Simulation summary

Compound, Space group, System, Theory, Remark, Result
triclinic V2SeS3N6Cl4, P1, -, rev-vdW-DF2, -, energy of formation -0.35 eV per atom
monoclinic ReTl2Cl2Br4(001), C2/m, 11.8 Å thin film, optB88-vdW, not the ground state, electron affinity 4.99 eV
cubic InCu2, Fd-3m, "neutral B(i), In-rich limit, 24-atom supercell", r2SCAN, -, defect formation energy 2.66 eV
rhombohedral Mg7Ba6, R-3m, "neutral V(Ba) (15-fold site), Mg-rich limit, 26-atom supercell", PBEsol, -, defect formation energy 1.00 eV
orthorhombic AlGaNAs(100), Pmn21, 3.5 Å thin film, PET-MAD-S 1.6 (machine-learned potential), -, surface energy 0.58 J/m²
tetragonal AuPd3(100), I4/mmm, 7.9 Å thin film, EAM (force field), -, surface energy 1.47 J/m²
rhombohedral AlGa4N2P3, R3m, "Pb(Ga) (site 3 of 4), substituted fraction x = 1/12", r²SCAN+SOC, -, density of states within about 0.4 eV of the Fermi level 0.164 states/eV per atom
orthorhombic AlPtIr2Mo12, Pmm2, "neutral V(Mo) (next to 2 Ir, 10 Mo and 2 Pt), 32-atom cell, chemical potentials of the pure elements", HSE06, doubtful: it includes the strain energy of another functional's geometry, defect formation energy 2.44 eV